Simulation summary

* CaScAgAu (F4̄3m): DFT-r2SCAN interband ε2 (3 eV) 4.2, interband ε2 (5 eV) 6.9
* La4IrIn2 (C2/m): DFT-r2SCAN interband ε2 (3 eV) 9.3, interband ε2 (5 eV) 9.9
* SrCu₃Si₂ (C2/m): DFT-r2SCAN interband ε2 (3 eV) 9.6, interband ε2 (5 eV) 7.2
* TiPd5Au2 (I4/mmm): DFT-r2SCAN interband ε2 (0.5 eV) 60, interband ε2 (0.75 eV) 58, interband ε2 (1 eV) 62, interband ε2 (1.25 eV) 46, interband ε2 (1.5 eV) 42, interband ε2 (2 eV) 33
* ZnIn₄ (I4/m): DFT-r2SCAN interband ε2 (3 eV) 3.5, interband ε2 (5 eV) 0.74
* Zr₂MoGa (P4/mmm): DFT-r2SCAN interband ε2 (3 eV) 28, interband ε2 (5 eV) 9.2
* Ni₆GeAs (P4/mmm): DFT-r2SCAN interband ε2 (3 eV) 9.5, interband ε2 (5 eV) 9.8
* Y₃Ni₄Zn₄ (Immm): DFT-r2SCAN interband ε2 (0.5 eV) 104, interband ε2 (0.75 eV) 70, interband ε2 (1 eV) 46, interband ε2 (1.25 eV) 35, interband ε2 (1.5 eV) 29, interband ε2 (2 eV) 21